DFT results

* In₂O₃(111) (bixbyite, hydroxylated, bridging OH: 3.4 nm⁻²), C atom (in C9H17N2Zr; bonded to 3 H and N; 0.9 Å above the adsorbate-free surface's top heavy atom) of the adsorbed product of the step O-H* + ZrCp(NMe2)3 → O-Zr(C5H5)(NMe2)2* + HNMe2, adsorbate coverage of 0.56 per nm²: HSE06 ΔSCF on r2SCAN+rVV10 geometries (remark: not checked against measurements; the product may have lower forms) core-level C 1s binding-energy shift (relative to C bonded to 3 H and N in gaseous ZrCp(NMe2)3) -0.42 eV
* a-InGaZnO (In:Ga:Zn = 3:1:2), O atom (neighbours Zn at 1.99 Å (which has 4 O), In at 2.14 Å (6 O), In at 2.23 Å (6 O), In at 2.25 Å (5 O)), pristine structure from quench run 5, 1 eV line broadening, absolute energy scale set by the measured peak of ZnO: r2SCAN with a full core hole (remark: not checked against measurements; a learned potential made the glass) peak cross-section of the O K-edge absorption (1st of 3 peaks) 1.11 Mb, peak cross-section of the O K-edge absorption (2nd of 3 peaks) 0.99 Mb, peak cross-section of the O K-edge absorption (3rd of 3 peaks) 0.41 Mb
* hydroxylated hexagonal La2O3(0001), with 10.0 OH per nm², surface O atom (bonded to 2 La, and to Ti of the adsorbate; level with the adsorbate-free surface's top heavy atom; one of 2 alike) beside the adsorbed product of the step O-H* + O-Ti(NMe2)3* → (O)2Ti(NMe2)2* + HNMe2 (earlier: Ti(NMe2)4 binds at O-H and loses NMe2 as HNMe2), coverage 0.83 per nm²: r2SCAN+rVV10 (remark: one of several forms of this termination; the surface is metastable, as it has a lower form; the product may have lower forms) shortest bond length O-La 2.52 Å, longest bond length O-La 2.65 Å, bond length O-Ti (to the adsorbate) 1.77 Å
* Se-for-anion substituted Pca21 HfO₂, 3.12% of the anion sites, fully relaxed Hf₃₂O₆₂Se₂ supercell, single-domain, x_1 along the long axis and x_3 along P, with P referenced to fluorite: r²SCAN (remark: not checked against measurements) piezoelectric constant d33 -2.1 pm/V, piezoelectric constant d31 -2.1 pm/V, piezoelectric constant d32 -3.6 pm/V, piezoelectric constant d15 -3.1 pm/V, piezoelectric constant d24 9.5 pm/V, piezoelectric constant d33,f of a clamped film (along c) -4.03 pm/V
* cubic C (Fd3̄m), nearest-neighbor Cᵢ–Sn_C pair, charge +1, Cs symmetry, local vibrational mode: the highest of 4 found about its light atoms: r²SCAN (remark: the defect has a further local mode, which wasn't calculated) share of the mode's kinetic energy (on the defect's C) 0.60, share of the mode's kinetic energy (on a C 1.31 Å from the defect's C) 0.23, share of the mode's kinetic energy (on a C 1.34 Å from the defect's C) 0.15, angle of the motion from a ⟨111⟩ direction (for the defect's C) 7 degrees
* β-Ga₂O₃, point defect Na_Ga, Ga site type: 6 × O at mean 2.00 Å, spin polarization 1 μB at q = -1 and 0 μB at q = -2: HSE (remark: the host also self-traps holes; such energies were too low in their lab check) vertical emission energy if radiative (hole capture at charge -2) 0.49 eV, vertical photoionization energy (hole release from charge -1) 2.72 eV
* bare wurtzite ZnO(10-10), ligand transfer O* + SOF2 → O-SOF* + F*, which hands F to a top Zn atom (originally bonded to 3 O), 1.34 nm² cell: r2SCAN+rVV10 Bader charge of the reacting Zn atom at the transition state 1.34 e, Bader charge of the reacting O atom at the transition state -1.15 e, Bader charge of the reacting S atom at the transition state 2.29 e, Bader charge of the reacting F atom at the transition state -0.62 e
* a-InGaZnO (In:Ga:Zn = 1:1:2), In atom (bonded to 6 O; 2.76 Å from the defect) at an O vacancy holding two H (charge +2; as one H on metal and a hydroxyl; the missing O was bonded to 1 Ga and 2 Zn; nearest metals Ga at 1.9 Å, Zn at 2.0 Å, Zn at 2.5 Å, Ga at 3.3 Å and Zn at 3.4 Å): r²SCAN (remark: not checked against measurements; a learned potential made the glass; without the cell's charged background, about 0.2 eV higher per unit of positive charge; with the core hole its sign may differ) initial-state In 1s binding-energy shift (relative to its element's mean in the defect-free film) -0.22 eV, initial-state In 1s binding-energy shift (relative to the same atom without the defect) -0.02 eV
* alpha-Ge, nearest-neighbor S_Ge–In_Ge pair, at the measured lattice, charge +1, atom: In with 3 Ge at 2.56 Å and 1 S at 2.68 Å, part of the defect: HSE06 ΔSCF on r2SCAN geometries (remark: such values missed their lab check, which had only other elements; one k-point can split like atoms by about 0.3 eV) core-level In 3d binding-energy shift (relative to In on Ge's site at charge -1) 1.02 eV
* gas-phase reaction GaH2Me → GaHMe + H: a collision-limit estimate on r2SCAN-D4//PBE0-D3(BJ) (remark: not checked against measurements) log10 of an upper bound on the high-pressure rate constant in s⁻¹ (200 °C) -19.3, log10 of an upper bound on the high-pressure rate constant in s⁻¹ (300 °C) -13.0, log10 of an upper bound on the high-pressure rate constant in s⁻¹ (400 °C) -8.6
* otherwise clean InP(111)A-2×2, reaction C(CH3)3* → H* + CH2C(CH3)2(g) (β-hydride elimination; the group's β H atom goes to the In atom that bore the alkyl) at two bonded surface atoms (In-C(CH3)3 and bare P), 1.80 nm² cell: r2SCAN+rVV10 (remark: not checked against measurements; the saddle covers only part of the step) activation barrier (from the start of the path) 1.48 eV, reverse barrier (from the adsorbed products) 0.87 eV
* tetragonal Ru₂Al₃ (I4/mmm), point defect Nb_Al, lowest-energy inequivalent site, rich limits bounded by the elemental phases or spontaneous vacancy formation, competing compounds not considered: optB86b-vdW on r2SCAN geometries (remark: not checked against measurements) solution energy (Ru-rich, Nb from bulk Nb) -0.96 eV, solution energy (Al-rich, Nb from bulk Nb) 0.15 eV
* low-cristobalite SiO₂(101) with 4.9 single silanol groups per square nanometre, reaction O-H* + O-ZrCl3* → (O)2ZrCl2* + HCl (later ligand exchange; following O-H* + ZrCl4 → O-ZrCl3* + HCl; the grafted Zr is bonded to one O and one OH of the surface), surface supercell of 1.63 nm²: ωB97M-V//r2SCAN+rVV10 (remark: r2SCAN+rVV10 missed its lab check on barriers) activation barrier 0.79 eV, reverse barrier (from the adsorbed products) 0.26 eV, overall barrier (largest rise from any state to a later one, desorption included) 0.79 eV
* RuTi (Pm-3m), Ca on Ru's site: PBEsol on r2SCAN geometries (remark: not checked against measurements; may not be converged with the cell's size) solution energy (against bulk Ca and bulk Ru) 4.53 eV
* o-HfO₂ (Pca2₁), nearest-neighbor Oᵢ–Ti_Hf pair, charge -1, spin 1/2, about C1 symmetry, nucleus: Hf with 8 O at 2.05 to 2.39 Å, 4.37 Å from the atom with the most spin: DD-PBE0 on HSE06 geometries (remark: this charge is never the stable one; the electron may be partly the host's own; the isotropic part lacks core polarization) isotropic ¹⁷⁷Hf hyperfine coupling a 0.61 MHz, axial ¹⁷⁷Hf hyperfine coupling b (A∥ = a + 2b) 2.51 MHz
* acetylacetone (enol) adsorbed on Cu(100), with half a layer of Cl in fourfold hollows (c(2×2)), molecular adsorbate, areal density 0.99 nm⁻²: r2SCAN+rVV10 deformation energy of the surface 0.00 eV, deformation energy of the adsorbate 0.00 eV, interaction energy of the deformed adsorbate and surface -0.44 eV, nonlocal dispersion term of the adsorption energy -0.33 eV